{"formula": "cation-ordered rocksalt NbLi3O4", "xc": "r2SCAN", "maximum Pockels coefficient r_max [pm/V]": 1.24, "max. electro-optic FOM (n³r) [pm/V]": 8.83, "largest electro-optic n³r normalised to the permittivity along the field [pm/V]": 0.51, "real part of the refractive index": 1.922}
{"formula": "BaTi4O9 (barium titanium oxide)", "sg": "Pmmn", "xc": "r2SCAN", "mean linear CTE at 300 K [ppm/K]": 8.1, "mean CLTE, 300 K to 1000 K [ppm/K]": 9.4, "full-QHA average linear expansion coefficient α at 300 K [ppm/K]": 8.7, "Grüneisen parameter γ at 300 K": 1.45, "rate of pressure rise with temperature at constant volume at 300 K [MPa/K]": 3.6, "ΔV_ZP/V_static [% of volume]": 0.67, "measured": "linear thermal expansion coefficient = 9.4 10⁻⁶/K (ceramic, 298 K)"}